Q: What does DFT-r2SCAN give for Ca3Sn2O7 (Cmc21)?
A: The volume is 13.0 Å³/atom.

Q: What does DFT-r2SCAN give for Hf$_{3}$Pd$_{3}$Sb$_{4}$ (I$\bar{4}$3d, #220)?
A: The volume is 20.6 Å³/atom.

Task: estimate the DFT-r2SCAN result for MnTiN$_{2}$ (P$\bar{3}$m1, #164).
Answer: volume 9.5 Å³/atom

Q: What does DFT-r2SCAN give for Ta$_{3}$AsS$_{6}$ (P6$_{3}$, #173)?
A: The volume is 19.5 Å³/atom.